First-principles data

PBE gives CrNbCSi (space group R3m) (+2% biaxial strain in the (0001) plane) a net magnetic moment μ of 0.43 μB/atom.
AM05 predicts that O₄TaTi (space group P4̄2₁m, no. 113) ((001) plane strained biaxially by -2.25%) has a net magnetic moment μ of 0.16 μB/atom.